Computed values

Formula, Case, Functional, Remark, Result
Si–N bond cleavage by aqueous OH⁻ in the silicon nitride cluster model Si(NH2)3-NH2, "2 added explicit waters, c(etchant) = 1 mol/L, along the associative path", ωB97M-V/SMD//B3LYP-D4, "this method missed its lab check; in ωB97M-V/SMD it lies below a neighboring minimum, so is no barrier from that side", "relative Gibbs energy of TS2 (hydrogen transfer, 25 °C, separated reactants as zero) 40.6 kJ mol⁻¹"
Al–N bond-breaking step in the wet etching of AlN (modeled by the Al(OH)2(H2O)-NHAl(OH)2(H2O) cluster) by CH3COOH(aq), "1 M etchant, 3 more waters treated explicitly, bond from the metal to the incoming group forms first", LC-ωPBE-D3(BJ)/SMD//B3LYP-D4, "this method missed its lab check; no saddle was found, so a constrained structure stands in for it; includes the metal's uptake of water; the metal may hold too few waters; forms with a further bridge, which can be much lower, were left out", free energy of the second transition state (Al–N bond breaking) relative to the isolated reactants at 25 °C 27.5 kJ mol⁻¹
the aqueous cleavage of the Si-O bond of Si(OH)3-OH by HF, "4 further explicit waters, etchant at 1 mol/L, associative path", PBE0-D3(BJ)/SMD//B3LYP-D4, "this method missed its lab check; in ωB97M-V/SMD it lies below a neighboring minimum, so is no barrier from that side", "relative Gibbs energy of TS2 (hydrogen transfer, 25 °C, separated reactants as zero) 25.7 kJ mol⁻¹"
the aqueous cleavage of the Si-O bond of Si(OH)2-O in the ring Si(OH)2O(SiH2O)3 (a cluster model of SiO2) by H3PO4 with H3O⁺, "3 further explicit waters, etchant at 1 mol/L, its parts already together, associative path", r²SCAN-D4/SMD//B3LYP-D4, "this method missed its lab check; in ωB97M-V/SMD it lies below a neighboring minimum, so is no barrier from that side", "relative Gibbs energy of TS2 (hydrogen transfer, 25 °C, separated reactants as zero) 58.0 kJ mol⁻¹"
"the aqueous cleavage of the Zn-O bond of Zn(OH)(H2O)2-OZn(OH)(H2O)2 (a cluster model of an oxide of In, Ga, Zn or Sn, such as IGZO or ITO) by NH2OH (by its O)", "3 further explicit waters, etchant at 1 mol/L, a path on which the metal first binds the new group", PBE0-D3(BJ)/SMD//B3LYP-D4, "this method missed its lab check; includes the metal's uptake of water; the metal may hold too few waters; forms with a further bridge, which can be much lower, were left out", free energy of the second transition state (Zn–O bond breaking) relative to the isolated reactants at 25 °C 13.1 kJ mol⁻¹; Gibbs energy ΔG of the post-reactive complex relative to the reactants at infinite separation (25 °C) -4.1 kJ mol⁻¹
cleavage of the Si–Cl bond in Si(SiH3)3–Cl (a cluster model of halogen-etched silicon) by NH3 in aqueous solution, "3 added explicit waters, c(etchant) = 1 mol/L, along the associative path", ωB97M-V/SMD//B3LYP-D4, "this method missed its lab check; no saddle was found, so a constrained structure stands in for it", free energy of the second transition state (Si–Cl bond breaking) relative to the isolated reactants at 25 °C 39.3 kJ mol⁻¹
"aqueous reaction in which H2O2, its O-O bond kept, cleaves the Ge-O bond of Ge(OH)F2-OSiH3, a model cluster of the oxide of SiGe", "3 added explicit waters, c(etchant) = 1 mol/L, along the associative path", PBE0-D3(BJ)/SMD//B3LYP-D4, "this method missed its lab check; in ωB97M-V/SMD it lies below a neighboring minimum, so is no barrier from that side", "relative Gibbs energy of TS2 (hydrogen transfer, 25 °C, separated reactants as zero) 8.5 kJ mol⁻¹"
Sn–O bond cleavage in Sn(CH3)2(OH)-OSn(OH)2CH3 (tin-oxo photoresist cluster model) by H3PO4 in aqueous solution, "1 M etchant, 3 more waters treated explicitly, bond from the metal to the incoming group forms first", r²SCAN-D4/SMD//B3LYP-D4, "this method missed its lab check; no saddle was found, so a constrained structure stands in for it; includes the metal's uptake of water; the metal may hold too few waters; forms with a further bridge, which can be much lower, were left out", free energy of the second transition state (Sn–O bond breaking) relative to the isolated reactants at 25 °C -24.8 kJ mol⁻¹